First-principles data

Q: What does r2SCAN+rVV10 give for ScGeTe in P4/nmm?
A: The magnetic moment is 0.00 μB/atom.

Task: estimate the r2SCAN+U result for VSbO<sub>3</sub> in Pnma.
Answer: magnetic moment 0.40 μB/atom

Task: estimate the r2SCAN result for copper(I) aluminate in I-4m2.
Answer: magnetic moment 0.00 μB/atom

Task: estimate the r2SCAN result for neodymium bismuth hafnium oxide (NdBiHf<sub>2</sub>O<sub>7</sub>) in Cc (remark: 4f moments left out).
Answer: magnetic moment 0.00 μB/atom

Task: estimate the r2SCAN+rVV10 result for SnInAg<sub>4</sub>CsAs<sub>4</sub>Se<sub>12</sub> in I-4.
Answer: magnetic moment 0.00 μB/atom

Q: What does r2SCAN+rVV10 give for Bi<sub>4</sub>Au<sub>2</sub>CuThLaBa in Cc?
A: The magnetic moment is 0.00 μB/atom.

Q: What does r2SCAN give for magnesium titanium tantalum nitride (MgTi<sub>2</sub>TaN<sub>4</sub>) in P4/mmm?
A: The magnetic moment is 0.00 μB/atom.

Task: estimate the r2SCAN+rVV10 result for the Sm-Ni-In compound Sm<sub>11</sub>Ni<sub>4</sub>In<sub>9</sub> in Cmmm (remark: 4f moments left out).
Answer: magnetic moment 0.00 μB/atom

Q: What does r2SCAN+rVV10 give for Cd<sub>2</sub>Se<sub>3</sub>S in P2<sub>1</sub>?
A: The magnetic moment is 0.00 μB/atom.

Task: estimate the r2SCAN+rVV10 result for Hg<sub>2</sub>AsP<sub>3</sub> in P2<sub>1</sub>.
Answer: magnetic moment 0.00 μB/atom

Task: estimate the r2SCAN+U result for nickel dinitrate in Pa-3 (remark: the magnetic order is undecided).
Answer: magnetic moment 0.22 μB/atom

Q: What does r2SCAN give for Ti4GeN3 in P63/mmc?
A: The magnetic moment is 0.00 μB/atom.